First-principles data

A substitutional rhodium impurity at the germanium site (Rh$_\text{Ge}$) in stannite-type Cu$_2$GeSe$_4$Zn (site fraction 1/4) was studied in DFT-PBEsol (remark: doubtful: a missing or small moment may come from starting with too little spin, or none), where its calculated energy gap between occupied and unoccupied states equals 0.000 eV.
A neutral copper interstitial defect (Cu$_\text{i}$) in monoclinic O$_4$VZr (P2/c, monoclinic) (24-atom supercell) was studied in PBE0, where its calculated energy gap between occupied and unoccupied states equals 2.275 eV, its total magnetic moment per cell equals 5 μB and its largest atomic spin magnetic moment equals 1.550 μB.
Within r²SCAN+D3(BJ), In4Ga2B2As7N (Cm) (middle pair) is found to have a calculated energy gap between occupied and unoccupied states of 0.000 eV.
A neutral lanthanum vacancy (V$_\text{La}$) in double perovskite La$_2$LiMoO$_6$ (40-atom supercell) was studied in r²SCAN50, where its calculated energy gap between occupied and unoccupied states equals 5.181 eV, its total magnetic moment per cell equals 1 μB and its largest atomic spin magnetic moment equals 0.571 μB.
Within DFT-HSE06, monoclinic Pd$_2$S$_4$U (C2/c, monoclinic) is found to have a calculated energy gap between occupied and unoccupied states of 1.548 eV and a largest atomic spin magnetic moment of 1.886 μB.
Within DFT-PBEsol, a substitutional selenium impurity at the bromine site (Se$_\text{Br}$) in orthorhombic BrCl$_3$Ta (Immm, orthorhombic) (site fraction 1/8) is found to have a calculated energy gap between occupied and unoccupied states of 0.489 eV.
Within DFT-HSE06, a neutral Mo-site vacancy in cesium iron molybdenum oxide CsFeMo2O8 (P-3m1) (36 atoms/cell) (remark: not the ground state) is found to have a calculated energy gap between occupied and unoccupied states of 2.922 eV, a total magnetic moment per cell of 15 μB and a largest atomic spin magnetic moment of 4.133 μB.
A neutral S vacancy (site 5 of 5) in Zn8S5SeTe2 (P3m1) (64-atom cell) was studied in r²SCAN+D4, where its calculated energy gap between occupied and unoccupied states equals 0.191 eV.